Simulation summary

Pt(111) (clean surface), surface Pt atom (bonded to 9 Pt, and to As of the adsorbate; 0.1 Å above the adsorbate-free surface's top heavy atom) beside intact adsorbed AsH3, coverage 0.94 per nm² by PBEsol ΔSCF on r²SCAN+rVV10 geometries (remark: its lab check passed, but had no case like this; at best metastable, as a reacted form is lower) => binding energy of the Pt 4f7/2 photoemission line (zero at the Fermi level, calibrated using one measured line) 71.55 eV, Pt 4f7/2 chemical shift referenced to the substrate's own Pt 4f7/2 line 0.49 eV